Calculated properties

[PBEsol+D3] K2GeCl6 (I4/m) (remark: doubtful): theoretical band gap = 1.39 eV
[r²SCAN] PuAs (Fm-3m): volume = 25.7 Å³ per atom
[rMS-RPBEl] MnRh₂In (P4/mmm), +2% biaxial strain in the (001) plane, other dimensions held: density of states within about 0.2 eV of the Fermi level = 0.559 states/eV per atom, mean Fermi velocity = 3.344 10⁵ m/s, spin polarisation near the Fermi level = 53.83 %, largest spin moment on one atom = 3.980 μB
[revTPSS] Zr₃N₂ (R-3c): density of states within about 0.2 eV of the Fermi level = 0.444 states/eV per atom
[PBEsol] GaAl₂Bi₃ (P3m1): elastic constant C44 = 16.57 GPa, Poisson's ratio (Hill average) = 0.285, longitudinal speed of sound in a polycrystal = 3.335 km/s, transverse speed of sound in a polycrystal = 1.828 km/s, elastic Debye temperature = 191.4 K
[GAM] SrCaW₂O₈ (I-4): energy of formation = -2.33 eV per atom
[AM05] ZrPd₅Ga (P4/mmm): density of states within about 0.2 eV of the Fermi level = 0.178 states/eV per atom
[PBEsol] O3-NaScO₂, +6.75% shear strain between [0001] and [1-100]: onset of strong absorption (10 per μm) = 4.707 eV, reflectance at 589 nm = 12.36 %, refractive index at 589 nm = 2.085, extinction coefficient at 589 nm = 0.000, refractive index at 193 nm = 2.335, extinction coefficient at 193 nm = 0.905
[r²SCAN] W₄Ge₃Si₅ (Cm): shortest distance from Si to its first shell of neighbours = 2.589 Å, longest distance from Si to its first shell of neighbours = 2.703 Å
[r²SCAN+rVV10] OsS₂Br₁₂ (C2/m), on the lattice of OsSe2Br12: net moment = 0.13 μB per atom
[SevenNet-0 (machine-learned potential)] V₃WTi₂C₆ (C2/m): energy of formation = -0.59 eV per atom
[SCAN] BaCu₂TiS₄ (I222): mean electron mass = 1.00 electron masses